With TASK on r²SCAN+rVV10 geometries, we obtain for a polar o-phase (Pca21) HfO₂ (001) layer between two grounded Si-terminated CoSi₂ (001) contacts (8 cation planes thick, fluorite-type CoSi2 strained to fit the film, abrupt single-domain model, polarization counted from cubic fluorite) (remark: the same calculation in r2SCAN+rVV10 missed its lab check; the electrode is strained by up to 5.6%; includes any change in the interface's bonding) an n-type Schottky barrier for P away from the electrode relative to P toward it of 0.07 eV.
With TASK on r²SCAN+rVV10 geometries, we obtain for an orthorhombic (Pca2_1) HfO₂(001) ferroelectric capacitor with Pt(111) electrodes at zero bias (8 cation planes thick, fcc Pt strained to fit the film, abrupt single-domain model, polarization counted from cubic fluorite) (remark: the same calculation in r2SCAN+rVV10 missed its lab check; the electrode is strained by up to 6.2%; an electrode reconstructed; includes any change in the interface's bonding) an n-type Schottky barrier for P away from the electrode relative to P toward it of -0.27 eV.
Calculations on a short-circuited Ni(111)/Hf₀.₅Zr₀.₅O₂(111)/Ni(111) capacitor with the film in the ferroelectric Pca2_1 phase (6 cation planes thick, ordered alloy, fcc Ni strained to fit the film, abrupt single-domain model, polarization counted from cubic fluorite) with r²SCAN+rVV10 (remark: this method missed its lab check; includes any change in the interface's bonding) yield an n-type Schottky barrier for P away from the electrode relative to P toward it of -0.10 eV, a switching-induced shift of the electron injection barrier, extrapolated to a thick film (P away from minus toward the electrode) of -0.10 eV and an effective screening length λ_eff of -0.014 angstrom.
Calculations on tetragonal (P4mm) PbTiO₃(001) sandwiched between short-circuited V(001) electrodes (16 cation planes thick, ending in TiO2 below and PbO above, bcc V strained to fit the film, abrupt single-domain model, at the top electrode) with PBEsol with a finer k-mesh on r²SCAN+rVV10 geometries (remark: the same calculation in r2SCAN+rVV10 missed its lab check; the electrode is strained by up to 7.9%; carriers spilled into the film in r2SCAN+rVV10, so barriers and fields reflect a pinned band edge, not the interface; sensitive to the k-mesh; includes any change in the interface's bonding) yield an n-type Schottky barrier for P away from the electrode relative to P toward it of 0.02 eV.
With LDA on r²SCAN+rVV10 geometries, we obtain for a shorted capacitor of wurtzite AlN (0001) between Si-ended CoSi2(111) electrodes (8 cation planes thick, fluorite-type CoSi2 strained to fit the film, abrupt single-domain model) (remark: the same calculation in r2SCAN+rVV10 missed its lab check; an electrode reconstructed; includes any change in the interface's bonding) an n-type Schottky barrier for P away from the electrode relative to P toward it of -0.43 eV.
With PBEsol with a finer k-mesh on r²SCAN+rVV10 geometries, we obtain for a shorted capacitor of wurtzite Al0.67Sc0.33N (0001) between Al(111) electrodes (6 cation planes thick, ordered alloy with zigzag chains of the rarer cation, fcc Al strained to fit the film, abrupt single-domain model) (remark: the same calculation in r2SCAN+rVV10 missed its lab check; the film is so thin that its interfaces distort its middle; an electrode reconstructed; includes any change in the interface's bonding) an n-type Schottky barrier for P away from the electrode relative to P toward it of -0.18 eV.
With spin-polarized r²SCAN+rVV10 on geometries relaxed without spin, we obtain for a short-circuited metal-ferroelectric-metal capacitor of P4mm PbZr₀.₅Ti₀.₅O₃(001) with RuO₂-terminated SrRuO₃(001) as the metal (17 cation planes thick, ending in PbO, ordered alloy, cubic perovskite SrRuO3 strained to fit the film, abrupt single-domain model) (remark: the same calculation in r2SCAN+rVV10 missed its lab check; sensitive to spin; includes any change in the interface's bonding) an n-type Schottky barrier for P away from the electrode relative to P toward it of 1.44 eV.
Calculations on an orthorhombic (Pca2_1) HfO₂(001) ferroelectric capacitor with Pd(111) electrodes at zero bias (8 cation planes thick, fcc Pd strained to fit the film, abrupt single-domain model, polarization counted from cubic fluorite) with PBEsol on r²SCAN+rVV10 geometries (remark: the same calculation in r2SCAN+rVV10 missed its lab check; the electrode is strained by up to 5.3%; an electrode reconstructed; includes any change in the interface's bonding) yield an n-type Schottky barrier for P away from the electrode relative to P toward it of -0.38 eV.
Calculations on a shorted capacitor of wurtzite AlN (0001) between Ti-ended TiC(111) electrodes (8 cation planes thick, rock-salt TiC strained to fit the film, abrupt single-domain model) with TASK on r²SCAN+rVV10 geometries (remark: the same calculation in r2SCAN+rVV10 missed its lab check; includes any change in the interface's bonding) yield an n-type Schottky barrier for P away from the electrode relative to P toward it of -0.97 eV.
With RPBE on r²SCAN+rVV10 geometries, we obtain for a shorted capacitor of wurtzite AlN (0001) between Al-ended CoAl(001) electrodes (8 cation planes thick, CsCl-type CoAl strained to fit the film, abrupt single-domain model) (remark: the same calculation in r2SCAN+rVV10 missed its lab check; includes any change in the interface's bonding) an n-type Schottky barrier for P away from the electrode relative to P toward it of -1.07 eV.
With PBEsol on r²SCAN+rVV10 geometries, we obtain for (0001)-oriented wurtzite Al₀.₇₅Y₀.₂₅N between short-circuited nitrogen-terminated TaN(111) electrodes (8 cation planes thick, ordered alloy with zigzag chains of the rarer cation, rock-salt TaN strained to fit the film, abrupt single-domain model) (remark: the same calculation in r2SCAN+rVV10 missed its lab check; the electrode is strained by up to 7.8%; an electrode reconstructed; includes any change in the interface's bonding) an n-type Schottky barrier for P away from the electrode relative to P toward it of -0.26 eV.
Calculations on a polar o-phase (Pca21) ZrO₂ (111) layer between two grounded Si-terminated CoSi₂ (111) contacts (6 cation planes thick, fluorite-type CoSi2 strained to fit the film, abrupt single-domain model, polarization counted from cubic fluorite) with RPBE on r²SCAN+rVV10 geometries (remark: the same calculation in r2SCAN+rVV10 missed its lab check; includes any change in the interface's bonding) yield an n-type Schottky barrier for P away from the electrode relative to P toward it of -0.09 eV.
With PBEsol with a finer k-mesh on r²SCAN+rVV10 geometries, we obtain for a shorted VN/KNbO₃/VN ferroelectric capacitor (tetragonal P4mm film, all layers (001)-oriented) (17 cation planes thick, ending in NbO2, rock-salt VN strained to fit the film, abrupt single-domain model) (remark: the same calculation in r2SCAN+rVV10 missed its lab check; sensitive to the k-mesh; carriers spilled into the film in r2SCAN+rVV10, so barriers and fields reflect a pinned band edge, not the interface; includes any change in the interface's bonding) an n-type Schottky barrier for P away from the electrode relative to P toward it of 0.04 eV.
Calculations on a short-circuited metal-ferroelectric-metal capacitor of P4mm PbTiO₃(001) with RuO₂-terminated SrRuO₃(001) as the metal (9 cation planes thick, ending in PbO, cubic perovskite SrRuO3 strained to fit the film, abrupt single-domain model) with PBEsol with a finer k-mesh on r²SCAN+rVV10 geometries (remark: the same calculation in r2SCAN+rVV10 missed its lab check; the film is so thin that its interfaces distort its middle; a band edge may be pinned at the Fermi level; includes any change in the interface's bonding) yield an n-type Schottky barrier for P away from the electrode relative to P toward it of 0.55 eV.
With RPBE on r²SCAN+rVV10 geometries, we obtain for a shorted metal-ferroelectric-metal structure of Pca2_1 HfO₂(001) with Zr-terminated ZrN(111) as top and bottom electrodes (8 cation planes thick, rock-salt ZrN strained to fit the film, abrupt single-domain model, polarization counted from cubic fluorite) (remark: the same calculation in r2SCAN+rVV10 missed its lab check; the electrode is strained by up to 6.9%; includes any change in the interface's bonding) an n-type Schottky barrier for P away from the electrode relative to P toward it of 0.48 eV.
With RPBE on r²SCAN+rVV10 geometries, we obtain for a shorted capacitor of polar (Pca21) HfO2 (001) between W(110) electrodes (6 cation planes thick, bcc W strained to fit the film, abrupt single-domain model, polarization counted from cubic fluorite) (remark: the same calculation in r2SCAN+rVV10 missed its lab check; the film is so thin that its interfaces distort its middle; includes any change in the interface's bonding) an n-type Schottky barrier for P away from the electrode relative to P toward it of -0.25 eV.
With PBEsol with a finer k-mesh on r²SCAN+rVV10 geometries, we obtain for a w-AlN(0001) capacitor (Al(001) electrodes, shorted, V = 0) (8 cation planes thick, fcc Al strained to fit the film, abrupt single-domain model) (remark: the same calculation in r2SCAN+rVV10 missed its lab check; an electrode reconstructed; includes any change in the interface's bonding) an n-type Schottky barrier for P away from the electrode relative to P toward it of -0.02 eV.
Calculations on a RhAl(110)/FE-HfO₂(001) (Pca2_1)/RhAl(110) junction at zero bias (short circuit) (8 cation planes thick, CsCl-type RhAl strained to fit the film, abrupt single-domain model, polarization counted from cubic fluorite) with PBEsol with a finer k-mesh on r²SCAN+rVV10 geometries (remark: the same calculation in r2SCAN+rVV10 missed its lab check; includes any change in the interface's bonding) yield an n-type Schottky barrier for P away from the electrode relative to P toward it of -0.29 eV.
Calculations on a shorted capacitor of wurtzite AlN (0001) between Hf(0001) electrodes (8 cation planes thick, hcp Hf strained to fit the film, single domain) with LDA on r²SCAN+rVV10 geometries (remark: the same calculation in r2SCAN+rVV10 missed its lab check; an interface reacted; includes any change in the interface's bonding) yield an n-type Schottky barrier for P away from the electrode relative to P toward it of -0.39 eV.
With r²SCAN+rVV10, we obtain for an orthorhombic (Pca2_1) Hf₀.₅Zr₀.₅O₂(001) ferroelectric capacitor with Mo(110) electrodes at zero bias (6 cation planes thick, ordered alloy, bcc Mo strained to fit the film, abrupt single-domain model, polarization counted from cubic fluorite) (remark: this method missed its lab check; the film is so thin that its interfaces distort its middle; includes any change in the interface's bonding) an n-type Schottky barrier for P away from the electrode relative to P toward it of 0.15 eV, a switching-induced shift of the electron injection barrier, extrapolated to a thick film (P away from minus toward the electrode) of 0.16 eV and an effective screening length λ_eff of 0.013 angstrom.
With LDA on r²SCAN+rVV10 geometries, we obtain for a w-AlN(0001) capacitor (Ir(110) electrodes, shorted, V = 0) (8 cation planes thick, fcc Ir strained to fit the film, abrupt single-domain model) (remark: the same calculation in r2SCAN+rVV10 missed its lab check; includes any change in the interface's bonding) an n-type Schottky barrier for P away from the electrode relative to P toward it of 0.49 eV.
Calculations on a w-AlN(0001) capacitor (Pt(111) electrodes, shorted, V = 0) (16 cation planes thick, fcc Pt strained to fit the film, abrupt single-domain model) with LDA on r²SCAN+rVV10 geometries (remark: the same calculation in r2SCAN+rVV10 missed its lab check; an electrode reconstructed; includes any change in the interface's bonding) yield an n-type Schottky barrier for P away from the electrode relative to P toward it of 0.05 eV.
With PBEsol on r²SCAN+rVV10 geometries, we obtain for a metal–ferroelectric–metal stack (P4mm KNbO₃ (001) film, RhAl (001) electrodes with Rh termination, short-circuited) (17 cation planes thick, ending in NbO2, CsCl-type RhAl strained to fit the film, abrupt single-domain model) (remark: the same calculation in r2SCAN+rVV10 missed its lab check; the electrode is strained by up to 5.6%; sensitive to the k-mesh; carriers spilled into the film in r2SCAN+rVV10, so barriers and fields reflect a pinned band edge, not the interface; includes any change in the interface's bonding) an n-type Schottky barrier for P away from the electrode relative to P toward it of 0.34 eV.
Calculations on a RuAl(110)/FE-Hf₀.₅Zr₀.₅O₂(001) (Pca2_1)/RuAl(110) junction at zero bias (short circuit) (6 cation planes thick, ordered alloy, CsCl-type RuAl strained to fit the film, abrupt single-domain model, polarization counted from cubic fluorite) with PBEsol on r²SCAN+rVV10 geometries (remark: the same calculation in r2SCAN+rVV10 missed its lab check; the film is so thin that its interfaces distort its middle; includes any change in the interface's bonding) yield an n-type Schottky barrier for P away from the electrode relative to P toward it of 0.09 eV.
With r²SCAN+rVV10, we obtain for an orthorhombic (Pca2_1) Hf₀.₅Zr₀.₅O₂(001) ferroelectric capacitor with W(110) electrodes at zero bias (8 cation planes thick, ordered alloy, bcc W strained to fit the film, abrupt single-domain model, polarization counted from cubic fluorite, with 1 O removed for each outermost cation at its top interface, at the top electrode) (remark: this method missed its lab check; includes any change in the interface's bonding) an n-type Schottky barrier for P away from the electrode relative to P toward it of 1.04 eV, a switching-induced shift of the electron injection barrier, extrapolated to a thick film (P away from minus toward the electrode) of 1.10 eV and an effective screening length λ_eff of 0.089 angstrom.
With PBEsol with a finer k-mesh on r²SCAN+rVV10 geometries, we obtain for wurtzite AlN(0001) sandwiched between short-circuited B-terminated ZrB₂(0001) electrodes (8 cation planes thick, AlB2-type ZrB2 strained to fit the film, abrupt single-domain model) (remark: the same calculation in r2SCAN+rVV10 missed its lab check; includes any change in the interface's bonding) an n-type Schottky barrier for P away from the electrode relative to P toward it of -1.39 eV.
With RPBE on r²SCAN+rVV10 geometries, we obtain for a shorted metal-ferroelectric-metal structure of Pca2_1 HfO₂(001) with B-terminated TiB₂(0001) as top and bottom electrodes (8 cation planes thick, AlB2-type TiB2 strained to fit the film, abrupt single-domain model, polarization counted from cubic fluorite) (remark: the same calculation in r2SCAN+rVV10 missed its lab check; includes any change in the interface's bonding) an n-type Schottky barrier for P away from the electrode relative to P toward it of -0.49 eV.
Calculations on a shorted capacitor of wurtzite AlN (0001) between N-ended MoN(0001) electrodes (8 cation planes thick, NiAs-type MoN strained to fit the film, abrupt single-domain model) with PBEsol with a finer k-mesh on r²SCAN+rVV10 geometries (remark: the same calculation in r2SCAN+rVV10 missed its lab check; an electrode reconstructed; includes any change in the interface's bonding) yield an n-type Schottky barrier for P away from the electrode relative to P toward it of -0.71 eV.
Calculations on a shorted capacitor of wurtzite GaN (0001) between N-ended TaN(111) electrodes (8 cation planes thick, rock-salt TaN strained to fit the film, abrupt single-domain model) with RPBE on r²SCAN+rVV10 geometries (remark: the same calculation in r2SCAN+rVV10 missed its lab check; an electrode reconstructed; includes any change in the interface's bonding) yield an n-type Schottky barrier for P away from the electrode relative to P toward it of 0.28 eV.
With LDA on r²SCAN+rVV10 geometries, we obtain for a w-AlN(0001) capacitor (Ag(111) electrodes, shorted, V = 0) (8 cation planes thick, fcc Ag strained to fit the film, abrupt single-domain model) (remark: the same calculation in r2SCAN+rVV10 missed its lab check; the electrode is strained by up to 5.3%; an electrode reconstructed; includes any change in the interface's bonding) an n-type Schottky barrier for P away from the electrode relative to P toward it of 1.18 eV.
Calculations on a w-Al₀.₈₆Sc₀.₁₄N(0001) capacitor (Cu(111) electrodes, shorted, V = 0) (8 cation planes thick, ordered alloy with zigzag chains of the rarer cation, fcc Cu strained to fit the film, abrupt single-domain model) with PBEsol on r²SCAN+rVV10 geometries (remark: the same calculation in r2SCAN+rVV10 missed its lab check; includes any change in the interface's bonding) yield an n-type Schottky barrier for P away from the electrode relative to P toward it of 0.11 eV.
With PBEsol on r²SCAN+rVV10 geometries, we obtain for a shorted capacitor of polar (Pca21) ZrO2 (001) between W-ended WN(0001) electrodes (8 cation planes thick, NiAs-type WN strained to fit the film, abrupt single-domain model, polarization counted from cubic fluorite) (remark: the same calculation in r2SCAN+rVV10 missed its lab check; the electrode is strained by up to 6.8%; includes any change in the interface's bonding) an n-type Schottky barrier for P away from the electrode relative to P toward it of 0.03 eV.